Simulation summary

When an O atom (bonded to 1 In, 1 Ga and 2 Zn; 3.71 Å from the defect) at interstitial H (charge -1; as H on metal; nearest metals Zn at 1.7 Å, In at 2.0 Å, Ga at 2.4 Å, Zn at 3.0 Å and Ga at 3.1 Å) in amorphous InGaZnO4 cooled from the melt at 3 K/ps is calculated with HSE06 on r2SCAN geometries (remark: such values missed their lab check; a learned potential made the glass; usually not the lowest form at this charge), the quadrupole coupling C_Q of ¹⁷O is -4.14 MHz.